The band of the torsion of OH bonded to Si (one mode per cell) at the reacting site after the step O-H* + SiH3(NiPr2) → O-SiH3* + HNiPr2 on amorphous SiO2 with 4.1 OH per nm² (1.5 nm² cell) was studied in PBEsol (remark: not checked against measurements; one small patch, and a learned potential made the glass; the product may have lower forms; less sure, as it couples to atoms that were held; rough, from few k-points), where its infrared intensity (per cell, summed over both in-plane directions) equals 0.3 km/mol.